## water-solvated [Zn(S2O3)(H2O)5] complex, octahedral, singlet, ligand bound by 1 S; ligand, in any protonation state: thiosulfate
B3LYP-D4/C-PCM with 12 explicit outer waters results
dav(Zn–S_ligand): 2.455 Å
average Zn–OH₂ bond length: 2.176 Å
number of solute–outer water hydrogen bonds with the solute as donor: 8
number of solute–outer water hydrogen bonds with the solute as acceptor: 6